CdPbTe₂ (space group R3̄m, #166) by r2SCAN+rVV10 → volume 30.8 Å³/atom
Be₂HgS₃ (space group Fdd2, #43) by r2SCAN+rVV10 → density-of-states mass of the electrons 0.37 mₑ, density-of-states mass of the holes 1.73 mₑ, electrons' least distance to the next band, among the states near their edge 0.32 eV, electron mass in the lightest direction 0.26 mₑ, electron mass in the heaviest direction 0.50 mₑ, distance from the electrons' edge to the other spin's 0.00 eV
Pt7Sn8TcS8 (space group P1) by r2SCANh → net moment 0.00 μB/atom
Ca₂N₂Pt (space group I4/mmm, #139) by r2SCAN+rVV10 → volume 15.8 Å³/atom
ordered Cd₀.₇₅Zn₀.₂₅S (space group I4̄2m, #121) by HSE06 → net moment 0.00 μB/atom
MnSiTa(011) slab (space group P6̄2m, #189) by r2SCAN → surface energy 2.65 J/m2
pyrochlore yttrium digermanate by an optimally tuned hybrid with spin-orbit coupling → computed band gap 5.98 eV
Mg16Cr7NbN24 (space group Pm) by r2SCAN → energy of formation -0.90 eV/atom
chalcopyrite As₂MgSn by derived from a search for surface states (r2SCAN) (remark: may differ on a face or cut of like energy) → share of the crystal's semilocal gap that the face keeps 100 %
Ba2Sc2O5 (space group Pbam), interstitial N by r2SCAN → binding energy of one added N atom -3.04 eV, volume that one added N atom takes up 10.8 Å³, change of the cell's net moment with one N atom added 1 μB
BaSnGeO5 (space group C2/c), (100) surface by r2SCAN → surface energy 0.48 J/m2
CuPt₃Y₂(112̄3) slab (space group P6₃/mmc, #194) by r2SCAN → surface energy 1.60 J/m2
Ca6TiO8 (space group Fm-3m) by r2SCAN → energy of a vacancy of O in a face 6.18 eV
Zr15TaO32 (space group I222), (100) surface by r2SCAN → surface energy 2.06 J/m2
NaO₄V₂ (space group Pnma, #62) by r2SCAN+U → bulk modulus 156 GPa
Cu₅Pd₅Sm₂ (space group Pmmm, #47) by r2SCAN → density 9.75 g/cm³, energy above competing phases 14 meV/atom, states at Fermi level 0.28 per eV per atom
Sc5GeS4 (space group I4/m) by r2SCAN → elongation of the equilibrium shape 1, flatness of the equilibrium shape 1.02, mean surface energy of the equilibrium shape 0.679 J/m², formation energy of a 5 nm particle -1.789 eV per atom, sphericity of the equilibrium shape 0.81
Gd₂Sn₃Tl₃(112) slab (space group Pmmm, #47) by r2SCAN (remark: on (112), next to Gd, Sn and Tl) → energy of H2's fragments side by side in r2SCAN 0.54 eV
ordered InSb₀.₀₆₂₅As₀.₉₃₇₅ (space group I4̄3m, #217) by r2SCAN+rVV10 → volume 28.5 Å³/atom
RbC₄O₃N₂H₄Br (space group P2₁/c, #14) by r2SCAN → computed band gap 3.55 eV
CuFeGe₂Ni (space group P3m1, #156) by r2SCAN → shear modulus 54 GPa, Young's modulus 142 GPa
CaHg(CO3)2 (space group R-3) by r2SCAN → shear modulus 21 GPa, Young's modulus 58 GPa
Ba₂Zn (space group I4/mmm, #139) by optB86b-vdW → net moment 0.00 μB/atom
NiW23N48 (space group C2) by r2SCAN → net moment 0.00 μB/atom